DFT results

rev-vdW-DF2 gives indium incorporated on the molybdenum sublattice in TiMoS₂Te₂ (P6̄m2) (on 1 of 4 sublattice sites) a substitution energy E_sub of 3.3 eV.

DFT (r2SCAN) gives calcium incorporated on the barium sublattice (next to 3 Ba, 12 Mg and 1 Sr) in Ba₃SrMg₈ (P3m1) (on 1 of 9 sublattice sites) a substitution energy E_sub of 0.0 eV.

DFT-LDA predicts that cadmium incorporated on the thallium sublattice in RbTlI₂ (R3m) (on 1 of 7 sublattice sites) (remark: doubtful: it includes the strain energy of another functional's geometry) has a substitution energy E_sub of 1.6 eV.

DFT (r2SCAN) predicts that copper incorporated on the palladium sublattice in Zr₂Pd₂InSb (I4̄2d) (on 1 of 8 sublattice sites) has a substitution energy E_sub of 1.7 eV.

DFT (r2SCAN) predicts that Ta substituting for V (9-fold site) in SrV3O7 (Pmmn) (1 in 12) has a substitution energy E_sub of 0.3 eV.

vdW-DF-cx gives beryllium incorporated on the boron sublattice in CdB₂GeO₆ (R3̄) (on 1 of 8 sublattice sites) (remark: doubtful: it includes the strain energy of another functional's geometry) a substitution energy E_sub of 2.5 eV.

hybrid DFT (HSE06) predicts that Ag substituting for Au (site 3 of 3) in Ca2Au4Zn3Ga (C222) (1 in 12) has a substitution energy E_sub of 0.9 eV.

r2SCAN-L gives Ta substituting for Pt (site 3 of 3) in Pt3Al (P4/mbm) (1 in 24) (remark: doubtful: it includes the strain energy of another functional's geometry) a substitution energy E_sub of -1.1 eV.